When Ga2ScB3N6 in P-62m is calculated with rev-vdW-DF2 (remark: doubtful: it relaxed to a cell whose proportions differ from the given one's by over 8%), the harmonic average of the effective mass of holes over crystal directions is 1.063 m₀.

We ran LAK on Br5 Cs2 Hf1 I1 in I4mm, no. 107 ((110)-plane biaxial strain: -1%) and found that its harmonic average of the effective mass of holes over crystal directions is 1.029 m₀.

We ran r2SCAN on Mg2 O6 Sb1 Y1 in R3, no. 146 ([0001], [1-100] shear strain component = +3.6%) (remark: doubtful) and found that its harmonic average of the effective mass of holes over crystal directions is 3.716 m₀.

We ran LDA on Cs2 H5 In1 in P4/mmm, no. 123 and found that its harmonic average of the effective mass of holes over crystal directions is 0.580 m₀, its Hill-averaged shear modulus GH is 14.51 GPa, its Young's modulus E in the Hill approximation is 35.13 GPa, its C11 is 40.03 GPa and its C12 is 0.14 GPa.

When ordered Pb2CdO2Br0.5Cl1.5 in P1, no. 1 ((010)-plane biaxial strain: +0.75%) is calculated with LDA, the harmonic average of the effective mass of holes over crystal directions is 1.296 m₀.

When ordered W0.5Mo0.5O3 in R3m, no. 160 ((0001)-plane biaxial strain: -0.5%) is calculated with PBEsol (remark: doubtful), the harmonic average of the effective mass of holes over crystal directions is 1.712 m₀.

We ran r2SCAN on Cu2MoO4 in Fd-3m (remark: doubtful) and found that its harmonic average of the effective mass of holes over crystal directions is 2.237 m₀.

When C16H8N2 in P-1, no. 2 (at 1 GPa) is calculated with r²SCAN+D3(BJ) (remark: doubtful: the cell isn't fully relaxed), the harmonic average of the effective mass of holes over crystal directions is 2.345 m₀.